{"formula": "TiAg3Zn12", "sg": "P4/mmm", "case": "neutral Ag vacancy (site 2 of 2), 32-atom cell", "xc": "PBEsol", "density of states within about 0.4 eV of the Fermi level [states/eV per atom]": 0.340}
{"formula": "Pd8SnAs2", "sg": "P-1", "xc": "rMS-RPBEl", "density of states within about 0.4 eV of the Fermi level [states/eV per atom]": 0.408}
{"formula": "CaSn2Sb", "sg": "P4/mmm", "xc": "PBEsol", "density of states within about 0.4 eV of the Fermi level [states/eV per atom]": 0.490}
{"formula": "Sr2Cu7AgAs4", "sg": "C2/m", "case": "close pair", "xc": "PBEsol", "density of states within about 0.4 eV of the Fermi level [states/eV per atom]": 0.253, "interaction energy of the pair (negative for attraction) [eV]": 0.019}
{"formula": "ordered Mg0.5Zn0.5Ag", "sg": "Fm-3m", "case": "Ga_Mg, 1 in 8", "xc": "r2SCAN+SOC", "density of states within about 0.4 eV of the Fermi level [states/eV per atom]": 0.251}
{"formula": "Mg2NiCu", "sg": "Fm-3m", "xc": "WC", "density of states within about 0.4 eV of the Fermi level [states/eV per atom]": 0.440}
{"formula": "MoNi6Al", "sg": "P4/mmm", "case": "neutral Mo-on-Al antisite, 32-atom cell", "xc": "r2SCAN", "density of states within about 0.4 eV of the Fermi level [states/eV per atom]": 0.959}
{"formula": "BaMg2Ge2", "sg": "I4/mmm", "xc": "HSE06", "density of states within about 0.4 eV of the Fermi level [states/eV per atom]": 0.206}
{"formula": "IrRhNiAl3", "sg": "P3m1", "xc": "HSE06", "density of states within about 0.4 eV of the Fermi level [states/eV per atom]": 0.382}
{"formula": "B2 CoGa", "sg": "Pm-3m", "xc": "optPBE-vdW", "density of states within about 0.4 eV of the Fermi level [states/eV per atom]": 0.625}
{"formula": "CaIn5O8", "sg": "F-43m", "case": "Zn_In (4-fold site), 1 in 20", "xc": "r2SCAN+SOC", "remark": "doubtful: the k-mesh, or the interpolation on it, may be too coarse", "density of states within about 0.4 eV of the Fermi level [states/eV per atom]": 0.080}
{"formula": "Mg9AlPd4Cu2", "sg": "P1", "case": "close pair", "xc": "r2SCAN", "density of states within about 0.4 eV of the Fermi level [states/eV per atom]": 0.317}
{"formula": "Zr3AlN", "sg": "Cmcm", "xc": "r2SCAN-L", "density of states within about 0.4 eV of the Fermi level [states/eV per atom]": 0.596}
{"formula": "Ca2Pt7GaP3", "sg": "I-4m2", "case": "neutral V_Pt (site 3 of 4), 26-atom cell", "xc": "HLE17", "density of states within about 0.4 eV of the Fermi level [states/eV per atom]": 0.363}
{"formula": "YPd3AuB", "sg": "P-31m", "case": "neutral V_B, 36-atom cell", "xc": "r2SCAN", "density of states within about 0.4 eV of the Fermi level [states/eV per atom]": 0.342}
{"formula": "Sc3Te4", "sg": "Pbam", "case": "S_Te (4-fold site), 1 in 16", "xc": "r2SCAN", "density of states within about 0.4 eV of the Fermi level [states/eV per atom]": 0.387}